α-Li2O, +4.5% uniaxial strain along [111], other dimensions held by r²SCAN => calculated Eg^dir 5.688 eV
MoNiGe2 [#99], on the lattice of MoNiCu2 by r²SCAN (remark: doubtful) => ρλ product along [001] 20.45 10⁻¹⁶ Ω m²
SrMg5Sb4 [P-3m1] by r²SCAN => atomic volume 28.3 Å³ per atom
Ta5Pt [#65] by MVS => D(E) averaged from about 0.2 eV below to about 0.2 eV above EF 0.746 states/eV per atom